Simulation summary

Pd3P2S8 (P-3m1), +3% uniaxial strain along [1-100]
functional: LDA
electron band mass: 1.06 m₀